Simulation summary

At the r2SCAN+rVV10 level, the ligand transfer F* + Al(C2H5)3 → C2H5* + AlF(C2H5)2, which hands C2H5 to a top Al atom (originally bonded to 2 O and 2 F) on fluorinated α-Al2O3(0001), with 10.2 F per nm² (1.37 nm² cell) (remark: the starting site has a lower form) shows a length of the new C-Al bond in the product of 1.92 Å.